Within DFT (LDA), MnCo3Al4 (P4/mmm) is found to have an atomic volume of 11.2 Å³/atom.